Simulation summary

| Formula | Symmetry | System | measured | Theory | Remark | Result |
|---|---|---|---|---|---|---|
| Li2CdSiSe4 | I-42m | - | - | LMBJ | - | calculated band-gap energy 2.90 eV |
| Ge2SnS2Te | P3m1 | - | - | HSE | - | V/N 24.6 Å3/atom |
| BaLaCuO4 | I4mm | +3% biaxial strain in the (001) plane | - | r²SCAN | - | density of electronic states g(E) within roughly 0.2 eV on either side of the Fermi level 0.226 states/eV per atom; total energy per atom referenced to zero strain 12.17 meV atom⁻¹; mean in-plane stress σ∥ (positive = tensile) 4.711 GPa |
| RbLaSe2 | P-3m1 | - | - | G0W0+BSE | doubtful | binding energy of the first direct exciton 0.547 eV; lowest optically allowed excitonic transition energy 3.538 eV; 589 nm refractive index with excitonic contributions included 2.350 |
| Ge2Si | Imm2 | - | - | r²SCAN | - | V/N 21.8 Å3/atom |
| rhombohedral perovskite BiAlO3 | - | +2.4% biaxial strain in the (11-20) plane | - | TM | - | calculated smallest valence-to-conduction band gap at the same k-point 2.834 eV |
| Mg2HgZnS4 | P3m1 | - | - | MACE-MPA-0 (machine-learned potential) | - | V/N 23.4 Å3/atom |
| Cs2Na3LiSbAs | Pm | - | - | r2SCAN+D3(BJ) | - | V/N 33.6 Å3/atom |
| Ti6C5 | C2/m | - | - | optB86b-vdW | doubtful: it includes the strain energy of another functional's geometry | ΔEf -0.96 eV/atom |
| hexagonal gallium(III) sulfide | P6_1 | -1% biaxial strain in the (11-20) plane | unstrained Ga2S3 (γ, F-43m): electronic permittivity = 5.8 (298 K, infrared reflectivity) | GGA-PBEsol | - | lowest Γ-point phonon frequency excluding acoustic modes (imaginary reported as negative) 42.46 1/cm; average ε∞ 6.348; zero-frequency electronic refractive index (directional average) 2.519 |
| SrWS4 | I4_1/a | - | - | GGA-PBEsol | without LO-TO splitting | highest optical phonon frequency at Γ 474 1/cm |
| Zr2CB | Pmma | - | - | r²SCAN | - | V/N 13.9 Å3/atom |
| tin monoxide | Pmn2_1 | - | - | r2SCAN+rVV10 | without LO-TO splitting | highest optical phonon frequency at Γ 518 1/cm |
| TaAlW2 | Fm-3m | - | - | HSE | - | density of electronic states g(E) within roughly 0.2 eV on either side of the Fermi level 0.712 states/eV per atom; average vF 5.344 10⁵ m/s |
| TaPt3 | Pm-3m | - | - | GGA-PBEsol | without LO-TO splitting | highest optical phonon frequency at Γ 161 1/cm |
| BaCa3Se4 | P4/mmm | at 8 GPa | - | DD-RSH-CAM | - | calculated band-gap energy 3.01 eV |